Computed values

When silver scandium fluoride (AgScF4) (Cmmm, no. 65) is calculated with r2SCAN, the n-type DOS effective mass is 0.67 m_e, the effective conduction band density of states (300 K) is 1.4e+19 per cm³, the splitting between the lowest and second-lowest conduction bands is 0.70 eV, the hole eff. mass is 3.7 m_e, the density of states effective mass of holes is 9.9 m_e and the effective DOS Nv (T = 300 K) is 7.8e+20 per cm³.

We ran r2SCAN on Gd2O2Se (P63/mmc, no. 194) and found that its n-type DOS effective mass is 0.87 m_e, its effective conduction band density of states (300 K) is 2e+19 per cm³, its energy offset of the next same-spin conduction band is 0.20 eV, its hole eff. mass is 1.1 m_e, its density of states effective mass of holes is 2.0 m_e and its effective DOS Nv (T = 300 K) is 7.3e+19 per cm³.